DFT results

crystal	symmetry	case	theory	remark	result	experiment
Ba4Cl3F5	Pm	-	RPBE+D3	doubtful: it includes the strain energy of another functional's geometry	energy of mixing from BaF2 and BaCl2 in the Pnma structure 46.87 meV/atom	-
ordered Zr0.5Ti0.5O2	-	(100) thin film, roughly 8 Å in thickness, outermost O sites occupied by Se	rSCAN	-	electron affinity 4.60 eV	-
AgCuIn6(110) surface	C2/m	film thickness 7.8 Å	DFT-PBE	-	surface energy 0.32 J/m²	-
Na3AuO	Pm-3m	-	DFT-PBEsol	doubtful	static dielectric constant 12.2	-
NbMoS4	Cm	-	PBE+D3(BJ)	-	volume 17.7 Å³ per atom	-
Si2GeO6	C2	-	DFT (r2SCAN)	doubtful: it includes the strain energy of another functional's geometry	energy of mixing from SiO2 and GeO2 in the P3221 structure 10.45 meV/atom	-
Cs2TlFeF6	Fm-3m	-	DFT-PBE	-	lattice constant a 9.383 Å; density 5.146 g/cm³; mean distance to the nearest neighbour 2.321 Å; shortest distance between two atoms 1.974 Å	a = 9.222 Å (cubic elpasolite)
zinc-blende gallium phosphide(110) surface	F-43m	film thickness 9.6 Å	DFT (r2SCAN)	-	electron affinity 4.31 eV	electron affinity 3.45 eV (single crystal, (110) face, cleaved surface, approximate preliminary value, photoemission)
ordered Hf0.5Zr0.5C(10-10) surface	R-3m	film thickness 3.8 Å	DFT (r2SCAN)	-	electron affinity 3.10 eV	-
NaTh3	Pm-3m	K dopant on a Na site (KNa), 1/8 substitution	DFT-PBEsol	-	density of states within about 0.4 eV of the Fermi level 1.464 states/eV per atom	-
Ga3N2As	I-4m2	(100) surface, 3.5 Å film	PET-OMat-S (machine-learned potential)	-	surface energy 0.37 J/m²	-
L12 NbRu3	-	-	DFT-PBE	-	volume 14.7 Å³ per atom	-